Within LDA, KRbRuS2Cl4 (I-4m2) is found to have a hole effective mass (harmonic mean over directions) of 3.489 m₀.
Cs2MgI4 (I4/mmm) was studied in TASK, where its hole effective mass (harmonic mean over directions) equals 0.997 m₀.
Within PBEsol, NaAlSe2 (R3m) is found to have a hole effective mass (harmonic mean over directions) of 0.547 m₀, an isotropic shear modulus μ (Hill approximation) of 26.33 GPa, a modulus of elasticity (Hill average) of 67.29 GPa, an elastic constant C11 of 109.2 GPa and an elastic constant C12 of 36.19 GPa.
Within TASK, SnHgSe2 (P6_3mc) is found to have a hole effective mass (harmonic mean over directions) of 0.981 m₀.
Within rev-vdW-DF2, AsSeCl (P6_3mc) is found to have a hole effective mass (harmonic mean over directions) of 0.797 m₀, an isotropic shear modulus μ (Hill approximation) of 17.13 GPa, a modulus of elasticity (Hill average) of 43.00 GPa, an elastic constant C11 of 80.13 GPa and an elastic constant C12 of 25.56 GPa.
KAgAu2Se2 (C2/m) was studied in r2SCAN+D3(BJ)-ATM, where its hole effective mass (harmonic mean over directions) equals 0.451 m₀.
Ag2SeI4 (I4/m) was studied in GFN1-xTB (tight binding), where its hole effective mass (harmonic mean over directions) equals 1.350 m₀, its isotropic shear modulus μ (Hill approximation) equals 6.86 GPa, its modulus of elasticity (Hill average) equals 17.41 GPa, its elastic constant C11 equals 22.91 GPa and its elastic constant C12 equals -0.41 GPa.
Ba2Zn2OSe2F2 (I4/mmm) was studied in PBEsol, where its hole effective mass (harmonic mean over directions) equals 1.797 m₀, its isotropic shear modulus μ (Hill approximation) equals 28.01 GPa, its modulus of elasticity (Hill average) equals 73.94 GPa, its elastic constant C11 equals 115.8 GPa and its elastic constant C12 equals 76.98 GPa.
lithium perrhenate (I-4) was studied in mBEEF (remark: doubtful), where its hole effective mass (harmonic mean over directions) equals 3.768 m₀.
NaAlSe2O8 (C2/m) was studied in rMS-RPBEl, where its hole effective mass (harmonic mean over directions) equals 2.119 m₀.
ordered SnS1.25Se0.75 (P3m1) was studied in r2SCAN+D3(BJ) (remark: doubtful), where its hole effective mass (harmonic mean over directions) equals 0.653 m₀.
Within r2SCAN, InGa3Al4Sb8 (R3m) is found to have a hole effective mass (harmonic mean over directions) of 0.179 m₀, an isotropic shear modulus μ (Hill approximation) of 31.54 GPa, a modulus of elasticity (Hill average) of 78.95 GPa, an elastic constant C11 of 100.0 GPa and an elastic constant C12 of 31.86 GPa.
SrPdO3 (Cmcm) was studied in r2SCAN, where its hole effective mass (harmonic mean over directions) equals 2.139 m₀ and its ω_max(Γ) of the simulation cell equals 592.3 cm-1.
Li4Sr3SnGeN6 (Cm) was studied in r2SCAN (remark: doubtful), where its hole effective mass (harmonic mean over directions) equals 1.438 m₀.
GaAl5P3As3 (Pmm2) was studied in mTASK, where its hole effective mass (harmonic mean over directions) equals 0.353 m₀.
Ca2In4S5O3 (Cm) was studied in r2SCAN+D3(BJ)-ATM, where its hole effective mass (harmonic mean over directions) equals 0.740 m₀.
NaLaSe2 (R-3m) was studied in MS2, where its hole effective mass (harmonic mean over directions) equals 1.229 m₀.
Ca2SrZr2O7 (I4/mmm) was studied in PBEsol, where its hole effective mass (harmonic mean over directions) equals 1.344 m₀.
Within PBEsol, NaMg4Sb3 (R-3m) is found to have a hole effective mass (harmonic mean over directions) of 0.275 m₀, an isotropic shear modulus μ (Hill approximation) of 19.48 GPa, a modulus of elasticity (Hill average) of 48.41 GPa, an elastic constant C11 of 70.98 GPa and an elastic constant C12 of 27.82 GPa.
Within WC, Ba3Zn3SbAs2H3 (R3) is found to have a hole effective mass (harmonic mean over directions) of 0.840 m₀.
B4P2AsSb (R3m) was studied in r2SCAN, where its hole effective mass (harmonic mean over directions) equals 0.288 m₀.
Within PBEsol, Ag2SiSe3 (Cmc2_1) is found to have a hole effective mass (harmonic mean over directions) of 0.609 m₀, an isotropic shear modulus μ (Hill approximation) of 14.73 GPa, a modulus of elasticity (Hill average) of 40.48 GPa, a polycrystalline Poisson's ratio ν (Hill average) of 0.374 and a polycrystalline longitudinal elastic wave velocity vl of 3.626 km/s.
HfTiS4 (C2/c) was studied in r2SCAN+rVV10, where its hole effective mass (harmonic mean over directions) equals 0.647 m₀.
Within EV93, BeHgZn2S4 (I-42m) is found to have a hole effective mass (harmonic mean over directions) of 0.630 m₀.
Within r2SCAN+D3(BJ)-ATM, YScCu2O2Se2 (P4mm) (remark: doubtful) is found to have a hole effective mass (harmonic mean over directions) of 0.638 m₀.
Within GLLB-SC, BaPbC4N4S4 (C2) (remark: doubtful) is found to have a hole effective mass (harmonic mean over directions) of 1.311 m₀.
RbKMgH4 (I4mm) was studied in r2SCAN (remark: doubtful), where its hole effective mass (harmonic mean over directions) equals 1.560 m₀.
Cs2SiAsP (Ima2) was studied in r2SCAN, where its hole effective mass (harmonic mean over directions) equals 0.788 m₀, its ω_max(Γ) of the simulation cell equals 460.7 cm-1 and its ΔE_mix vs. Ibam Cs2SiP2 and Ibam Cs2SiAs2 equals 2.301 meV atom⁻¹.
KAlTe2 (I-42d) was studied in PBEsol, where its hole effective mass (harmonic mean over directions) equals 0.475 m₀, its elastic constant C11 equals 49.14 GPa, its elastic constant C12 equals 18.33 GPa, its elastic constant C13 equals 14.29 GPa and its elastic constant C33 equals 15.93 GPa.
Within PBEsol, Cd3STeSe (Cm) (remark: doubtful: the gap is so narrow that the bands may be inverted) is found to have a hole effective mass (harmonic mean over directions) of 0.125 m₀.
Ba2SnPbO6 (C2/m) was studied in TASK, where its hole effective mass (harmonic mean over directions) equals 1.668 m₀.
Within PBEsol, Al7N3Sb4 (R3) is found to have a hole effective mass (harmonic mean over directions) of 0.770 m₀, an isotropic shear modulus μ (Hill approximation) of 27.71 GPa, a modulus of elasticity (Hill average) of 75.19 GPa, an elastic constant C11 of 147.5 GPa and an elastic constant C12 of 45.43 GPa.